We ran RPBE on the (041) surface of In5Sn6 (C2/m) and found that its work function is 3.81 eV.
When the (110) FeVSbO6 surface (P4_2nm) is calculated with r2SCAN+U+rVV10, the surface energy is 1.19 J/m2.
We ran GGA-PBEsol on Hf4SiC2 (Cmcm) and found that its calculated band gap is 0.00 eV.
When ScNiAl (P-62m) is calculated with r²SCAN, the density is 4.60 g/cm³, the energy above competing phases is 10 meV/atom, the cohesive energy is 4.73 eV/atom and the states at Fermi level is 0.78 per eV per atom.